r2SCAN+D3(BJ) gives Zr$_{3}$MoS$_{4}$Se$_{2}$Te$_{2}$ (#1) an average nearest-neighbor distance around Zr (CN = 6) of 2.678 Å.